At the ωB97M-V//r2SCAN+rVV10 with a CCSD(T) cluster correction level, the etch step (*Si)SiH2Cl + HF(g) → *SiH + SiH2ClF(g) (HF breaking the last Si-Si back bond) on Si(111) capped by a monolayer of H, one on each topmost Si (in-plane supercell area: 1.15 nm2) (remark: r2SCAN+rVV10 missed its lab check on barriers) shows an activation energy from the adsorbed state of 1.84 eV, a transition-state energy relative to the separated reactants of 1.63 eV and a transition-state energy relative to the adsorbed products of 2.90 eV.

At the ωB97M-V//ωB97X-D3(BJ) level, gas-phase ligand exchange between MoO₂Br₂ and SiH₂Cl₂ to form MoO₂BrCl and SiH₂BrCl (remark: not checked against measurements) shows a heat of reaction ΔH at 298 K of 9.5 kJ mol⁻¹, a reaction free energy ΔG at 100 °C and 1 bar of 4.6 kJ mol⁻¹, a reaction free energy ΔG at 200 °C and 1 bar of 3.2 kJ mol⁻¹, a reaction free energy ΔG at 300 °C and 1 bar of 1.8 kJ mol⁻¹ and a reaction free energy ΔG at 400 °C and 1 bar of 0.3 kJ mol⁻¹.